When the (10-10) surface of V3Cr3Ge2 (R32) (3.8 Å film) is calculated with DFT-HSE06 (remark: doubtful: it includes the strain energy of another functional's geometry), the surface energy is 2.6 J/m^2.
When S incorporated on the P sublattice (S$_\text{P}$) in Ni$_{5}$InP (P4/mmm) (1 in 4) is calculated with SevenNet-0 (machine-learned potential), the substitution energy E$_{sub}$ is 1.0 eV.
When Ni2Cu4Sn7Sb (Pm) is calculated with SOGGA11, the calculated bandgap is 0.0 eV.
We ran DFT-r2SCAN on Sc$_{2}$CoSi$_{2}$ (1 0 0) (P4/mbm) (6.1 Å film) and found that its ⟨d$_{NN}$⟩ is 2.402 Å, its slab thickness between the outermost nuclei is 4.886 Å and its minimum distance between any two atoms is 2.189 Å.
When BaSrZn$_{2}$O$_{4}$ (Amm2) is calculated with DFT-r2SCAN, the atomic volume is 15 Å³ per atom.
When YFeIrSi$_{2}$ (I-4m2) is calculated with DFT-PBEsol, the C$_{33}$ is 280.7 GPa, the C$_{44}$ is 103.5 GPa, the ν$_{H}$ is 0.256, the speed of sound (longitudinal, polycrystalline) is 6.006 km s⁻¹, the v$_{t}$ (polycrystal) is 3.438 km s⁻¹ and the Debye characteristic temperature from elastic data is 457.1 K.
We ran optB88-vdW on the (110) surface of Ta3Si (I-4) (14.4 Å film) and found that its WF is 4.2 eV.
When IrIn$_{3}$ (0 1 0) (Pnma) (8.3 Å film) is calculated with DFT-PBEsol, the ⟨d$_{NN}$⟩ is 2.713 Å, the slab thickness between the outermost nuclei is 7.065 Å and the minimum distance between any two atoms is 2.678 Å.